First-principles data

W3NbS7Se (space group Pm) (-2% uniaxial strain along [100]) was studied in GFN1-xTB (tight binding), where its average volume per atom equals 17 Å³/atom.